Computed values

| Crystal | Symmetry | Case | Theory | Remark | Aluminum-27 nuclear quadrupole coupling eQV_zz/h [MHz] | ∫(ρ↑ − ρ↓) dV over the atom's Voronoi cell [electrons] |
|---|---|---|---|---|---|---|
| alpha-Al2O3 | #167 | Hf(Al)–C(Al), charge +1, spin 1/2, about C3 symmetry, nucleus: Al with 6 O at 1.84 to 1.96 Å, 2.95 Å from the atom with the most spin, mean of 3 alike | DD-PBE0 on HSE06 geometries | this charge is never the stable one | 5.45 | 0.003 |
| wurtzite AlN | P63mc | Tc on Al's site, charge +2, spin 1, about C3v symmetry, nucleus: Al with 4 N at 1.87 to 1.96 Å, 3.19 Å from the atom with the most spin, mean of 3 alike | r2SCAN on HSE06 geometries | - | 6.70 | 0.011 |